When Au4Ga3Bi3 (P3m1) (+0.5% biaxial strain in the (0001) plane) is calculated with GGA-PBEsol, the atomic volume is 23.1 Å³ per atom. We ran r²SCAN on W2Mg3N6 (I4/mmm) and found that its atomic volume is 12.1 Å³ per atom. We ran r²SCAN on potassium magnesium trichloride (KMgCl3) (Pm-3m) and found that its atomic volume is 24.5 Å³ per atom. We ran GGA-PBEsol on Au5Ta (P4/mmm) and found that its atomic volume is 17.0 Å³ per atom. When PtPd4Mn (C2/m) (under biaxial strain of +1% in the (001) plane) is calculated with GGA-PBEsol, the atomic volume is 14.6 Å³ per atom. We ran PET-OMat-S (machine-learned potential) on Ta2CoCu (I4/mmm) and found that its atomic volume is 14.7 Å³ per atom. When CdZn4S2Se3 (Imm2) is calculated with Stillinger-Weber (force field), the atomic volume is 22.6 Å³ per atom. We ran rVV10 on TiRh2Al (Fm-3m) and found that its atomic volume is 14.5 Å³ per atom. When Ag3RbF6 (Cmmm) is calculated with GGA-PBEsol, the atomic volume is 16.8 Å³ per atom. We ran SOGGA on In2Ge2S7 (Fd-3m) (at 2 gigapascals) and found that its atomic volume is 19.5 Å³ per atom. When GaZn2Au8 (C2/m) is calculated with GGA-PBEsol, the atomic volume is 16.3 Å³ per atom. When TaVPd (P4mm) (at 4.5 GPa) is calculated with GGA-PBEsol, the atomic volume is 14.8 Å³ per atom. When NbZr5C2As2 (Amm2) is calculated with GGA-PBEsol, the atomic volume is 16.4 Å³ per atom. We ran HSE on Cd6Zn2Se5Te3 (P3m1) and found that its atomic volume is 29.8 Å³ per atom. When AlRh2Fe (P4/mmm) (ferromagnetic alignment) is calculated with DFT-LDA, the atomic volume is 12.7 Å³ per atom. When Cd6S2SeTe3 (P3m1) is calculated with PET-MAD-S 1.6+D3(BJ) (machine-learned potential), the atomic volume is 30.1 Å³ per atom.